wurtzite BeO in P63mc, interstitial K, with the pure elements as reservoirs
functional: r²SCAN with HSE06 band edges
remark: a lower state may be missing; not checked against measurements
formation energy ΔEf with the Fermi level at the center of the bandgap: 10.76 eV
most stable charge state with the Fermi level at midgap: 1 e